Task: estimate the DFT-r2SCAN result for Li3Be2(PO4)F4 (space group I-4, #82).
Answer: incompressibility 60 GPa

Q: What does DFT-r2SCAN give for La3Co4Ni11 (space group Cmmm, #65)?
A: The maximum local magnetic moment is 1.87 μ_B, the magnetization is 0.47 T, the magnitude of the spin polarization at the Fermi level is 53 % and the FM stabilisation energy against the most favourable competing order is 15 meV per magnetic atom.

Task: estimate the r2SCAN+rVV10 result for SrSc2TiS6 (space group P212121).
Answer: computed bandgap 1.24 eV

Q: What does r2SCAN+rVV10 give for RuIrTeO6 (space group P21, #4)?
A: The maximum local magnetic moment is 0.83 μ_B, the magnetization is 0.00 T and the magnitude of the spin polarization at the Fermi level is 0.00 %.